{"formula": "monoclinic HfZr2TaS8", "sg": "No. 12", "case": "phosphorus substituting for sulfur (site 3 of 4), sublattice concentration 1/16", "xc": "HSE06+D3(BJ)", "substitution energy [eV]": 2.69}
{"formula": "rhombohedral Ru3RhCo3", "sg": "No. 160", "xc": "PET-OMat-S (machine-learned potential)", "formation energy [eV/atom]": 0.16}
{"formula": "orthorhombic Sr2CdO3", "sg": "No. 71", "case": "(001) slab, 10.4 Å thick film", "xc": "GW (G0W0 from PBE)", "theoretical smallest direct gap [eV]": 2.233}
{"formula": "monoclinic Bi4Sb2Se4Te5", "sg": "No. 8", "xc": "r2SCAN+D3(BJ)", "mean electron effective mass [m_e]": 0.17}
{"formula": "tetragonal Pt4Cu3Sn", "sg": "No. 139", "case": "neutral nitrogen in an interstitial position, 32-atom cell, μi = μi(pure element)", "xc": "BEEF-vdW", "remark": "doubtful: it includes the strain energy of another functional's geometry", "formation energy [eV]": 3.86}
{"formula": "Nb4Co3IrPb4", "sg": "P-43m", "xc": "r2SCAN", "mean electron effective mass [m_e]": 1.10}
{"formula": "tetragonal PbTe3", "sg": "No. 129", "xc": "optPBE-vdW", "density of states within about 0.2 eV of the Fermi level [states/eV per atom]": 0.553}
{"formula": "trigonal SrMg2As2", "sg": "No. 164", "case": "(11-20) slab, 17.6 Å thick film", "xc": "HSE06", "ionization energy [eV]": 4.62}
{"formula": "orthorhombic zinc metatitanate", "sg": "No. 36", "case": "(010) slab, 13.7 Å thick film", "xc": "rigid-ion Morse (force field)", "surface energy [J/m2]": 1.38}
{"formula": "Si3Ge2Sn", "sg": "I-4m2", "case": "neutral Si vacancy (next to 2 Ge and 2 Si), 30-atom cell", "xc": "TM", "remark": "doubtful: a label or description may not fit the structure that was computed", "theoretical gap between filled and empty levels [eV]": 0.000}
{"formula": "rhombohedral Li2OsCl6", "sg": "No. 148", "case": "2D sheet, 2 monolayers", "xc": "LDA", "net magnetic moment [μB/atom]": 0.22}
{"formula": "tetragonal Zr2Pt2GaBi", "sg": "No. 122", "case": "(110) slab, 11.2 Å thick film", "xc": "r2SCAN", "ionization energy [eV]": 3.96}
{"formula": "orthorhombic Sr2BaCa3N2Sb2", "sg": "No. 69", "xc": "vdW-DF2", "volume [Å³/atom]": 28.0}
{"formula": "tetragonal NaAlSe2", "sg": "No. 122", "case": "(110) slab, 7.0 Å thick film", "xc": "HSE06", "theoretical band gap [eV]": 3.49}
{"formula": "Mn5Si3-type Zr5Si3", "sg": "P63/mcm", "case": "Bi substituting for Zr (8-fold site), 5% Bi", "xc": "vdW-DF3-opt1", "density of states within about 0.4 eV of the Fermi level [states/eV per atom]": 0.595}
{"formula": "monoclinic Sc6As2S", "sg": "No. 12", "case": "(110) slab, 3.5 Å thick film", "xc": "r2SCAN", "mean distance to the nearest neighbour [Å]": 2.589, "distance between the film's outermost nuclei [Å]": 2.733, "shortest distance between two atoms [Å]": 2.413}